Within r2SCAN+rVV10//rev-vdW-DF2, Mo((CH3)3CN)2(HN(CH3)2)(N(CH3)2)N adsorbed on Mo/N-terminated β-Mo2N(001) (remark: the same calculation in rev-vdW-DF2 missed its lab check) is found to have a formation energy w.r.t. Mo(s) + CH4(g) + NH3(g) + H2(g) of 6.41 eV.
V_O near the a-HfO2/a-In3GaZn2O8 interface (5.0 Å from interface 1 in a-In3GaZn2O8, coordinated by 3 Ga and 1 Zn, E_F at the a-In3GaZn2O8 VBM, chemical potential referenced to O2 molecules) was studied in r2SCAN (remark: one site in one model; the defect moves or rebonds away from this site; a lower structure may be missing; not checked against measurements), where its defect formation energy E_f for q = +2 equals -0.31 eV.